First-principles data

## MgCrF6 in R-3, reaction: release_F2
the RPA on a reaction (on r2SCAN's orbitals) results
ΔE_RPA for F2 evolution: 1.53 eV per molecule